We ran r2SCAN+U and HSE06 on La2CuFeO6 [R-3] and found that its high-frequency dielectric constant is 8.19, its ε_ion is 24.1, its refractive index is 2.86, its birefringence δ is 0.079, its below-bandgap Fresnel reflectance is 0.232 and its clamped-ion polarisability is 19.9 Å³ per formula unit.
When Ba3SnTe4 [P4/mmm] is calculated with DFT-HSE06, the high-frequency dielectric constant is 8.74, the refractive index is 2.96, the birefringence δ is 0.473, the below-bandgap Fresnel reflectance is 0.244 and the clamped-ion polarisability is 55.9 Å³ per formula unit.